formula, symmetry, method, result
Li2TaNbO6, R3, DFT (PBE), density 5.873 g/cm³; mean distance to the nearest neighbour 1.940 Å; lattice constant a 5.189 Å; lattice constant c 13.96 Å; mean distance from Nb to its 3 nearest neighbours 1.901 Å; mean distance from Ta to its 3 nearest neighbours 1.912 Å
Ti2NiPtSi2, P-4m2, DFT (PBE), density 7.111 g/cm³; mean distance to the nearest neighbour 2.450 Å; mean distance from Ni to its 8 nearest neighbours 2.441 Å; mean distance from Pt to its 8 nearest neighbours 2.535 Å
Ni8Al4BiSb3, "Cm, monoclinic", DFT-LDA, density 8.421 g/cm³; mean distance to the nearest neighbour 2.443 Å; lattice constant a 10.37 Å; lattice constant b 7.693 Å; lattice constant c 7.690 Å; β of the conventional cell 132.2 °
NbTa3O8, C2/m, DFT (PBEsol), density 9.049 g/cm³; mean distance to the nearest neighbour 2.010 Å; lattice constant a 9.881 Å; lattice constant b 5.739 Å; lattice constant c 4.943 Å; β of the conventional cell 90.02 °
Ag10NiPdSn4, "Fmm2, orthorhombic", DFT (PBEsol), density 10.24 g/cm³; mean distance to the nearest neighbour 2.807 Å; lattice constant a 9.327 Å; lattice constant b 11.53 Å; lattice constant c 10.36 Å; mean distance from Ni to its 12 nearest neighbours 2.877 Å
ordered Cd0.2Mg0.5Zn0.3Te, "Pm, monoclinic", DFT (PBEsol), density 4.736 g/cm³; mean distance to the nearest neighbour 2.711 Å; lattice constant a 7.792 Å; lattice constant b 4.475 Å; lattice constant c 18.48 Å; β of the conventional cell 98.44 °
InGaBAl3P6, "Cm, monoclinic", DFT (PBEsol), density 3.286 g/cm³; mean distance to the nearest neighbour 2.247 Å; lattice constant a 14.23 Å; lattice constant b 3.775 Å; lattice constant c 9.018 Å; β of the conventional cell 105.5 °
Pt3Si2, "Cmcm, orthorhombic", DFT (PBEsol), density 14.31 g/cm³; mean distance to the nearest neighbour 2.483 Å; lattice constant a 3.254 Å; lattice constant b 12.10 Å; lattice constant c 7.564 Å; mean distance from Si to its 7 nearest neighbours 2.522 Å